Q: What does SOGGA give for CdHg₄S₂Se₃(100) surface (space group Imm2, #44) (t_film = 8.5 Å)?
A: The electron affinity is 4.70 eV.

Q: What does r2SCAN+SOC give for a neutral Nb vacancy in Cs2NbCl4I2 (space group I4/mmm) (36-atom cell)?
A: The density of states within about 0.4 eV of the Fermi level is 0.520 states/eV per atom.

Task: estimate the DFT-r2SCAN result for the (010) surface of GaAl2P3 (space group Cmc21) (10.0 Å film).
Answer: electron affinity 3.63 eV

Q: What does MACE-MPA-0+D3(BJ) (machine-learned potential) give for Ag2SeS3Ta2O14 (space group Pm)?
A: The formation energy is -1.66 eV/atom.

Task: estimate the PET-OMat-S (machine-learned potential) result for MoInO₄(001) surface (space group P2₁/c, #14) (t_film = 3.6 Å).
Answer: surface energy 0.67 J/m2

Q: What does mTASK give for BaAlSnH (space group P3m1)?
A: The electron effective mass is 0.30 m_e.

Task: estimate the r2SCAN+SOC result for Cu-site Ta in Cu₃Sn (space group P6₃/mmc, #194) (1/18 substitution).
Answer: density of states within about 0.4 eV of the Fermi level 0.315 states/eV per atom

Task: estimate the DFT-PBEsol result for Ta₅Nb₂(001) surface (space group I4/mmm, #139) (t_film = 11.5 Å).
Answer: surface energy 2.61 J/m2

Q: What does HISS give for Cd₃Zn₂S₃Te₂(010) surface (space group Cm, #8) (t_film = 4.2 Å)?
A: The ionization potential is 6.60 eV.

Q: What does DFT-r2SCAN give for Hf₃Si (space group Pm3̄n, #223)?
A: The lattice constant a is 5.371 Å.

Task: estimate the DFT-PBEsol result for Mg₈Zn₂S₈TeSe (space group Cm, #8).
Answer: density 2.834 g/cm³, mean distance to the nearest neighbour 2.429 Å, lattice constant a 32.87 Å, lattice constant b 4.038 Å, lattice constant c 6.977 Å and β of the conventional cell 94.16 °

Q: What does DFT-PBEsol give for a (101̄1) slab of Ti₄Mo₃ (around 11 Å thick, {433} surface in the parent cubic setting)?
A: The density of states within about 0.2 eV of the Fermi level is 1.541 states/eV per atom.

Q: What does DFT-r2SCAN give for Y₆In₂NO (space group Fm3̄m, #225)?
A: The lattice constant a is 9.579 Å.

Q: What does rev-vdW-DF2 give for a neutral vacant La site in SrLaCoH₆ (space group F4̄3m, #216) (36-atom cell, chemical potentials of the pure elements) (remark: doubtful: it includes the strain energy of another functional's geometry)?
A: The formation energy is 1.75 eV.

Task: estimate the DFT-r2SCAN result for LuIrAl(101̄0) surface (space group P6̄2m, #189) (t_film = 12.0 Å).
Answer: work function 3.24 eV

Task: estimate the DFT-HSE06 result for Cs₂MoO₂S₂(001) surface (space group C2/c, #15) (t_film = 13.1 Å).
Answer: theoretical band gap 3.46 eV